Simulation summary

tetragonal SnPbCs₂I₆ (P4/mmm) was studied in SevenNet-l3i5 (machine-learned potential), where its elastic constant C44 equals 3.08 GPa and its highest zone-centre vibration of the computed cell equals 114.6 cm⁻¹.

Within DFT (PBE), a (101̄1)-oriented surface of rhombohedral CuAl (R3̄m) (thickness t = 9.6 Å) is found to have a surface energy of 0.93 J/m2.